{"compound": "KCeFeS3", "space_group": "Cmcm", "method": "HSE06 hybrid DFT", "calculated E_gap [eV]": 1.16}
{"compound": "Y2O2(O2)", "space_group": "C2/m", "method": "HSE06 hybrid DFT", "calculated E_gap [eV]": 5.74}
{"compound": "MgSc2Te4", "space_group": "Fd-3m", "method": "HSE06 hybrid DFT", "calculated E_gap [eV]": 1.13}
{"compound": "LaNbP₂O₁₂S", "space_group": "Cc, monoclinic", "method": "HSE06 hybrid DFT", "calculated E_gap [eV]": 4.02}
{"compound": "Zr₄CSb₂As", "space_group": "P3̄m1, trigonal", "method": "r2SCAN meta-GGA", "calculated E_gap [eV]": 0.00}
{"compound": "CdCu₂GeTeSe₃", "space_group": "Cm, monoclinic", "method": "HSE06 hybrid DFT", "calculated E_gap [eV]": 0.80}
{"compound": "Co₂TeSeBr₂", "space_group": "Pmm2, orthorhombic", "method": "HSE06 hybrid DFT", "calculated E_gap [eV]": 0.00}
{"compound": "LiRbGeBr₄", "space_group": "P2₁/m, monoclinic", "method": "r2SCAN+rVV10", "calculated E_gap [eV]": 2.99}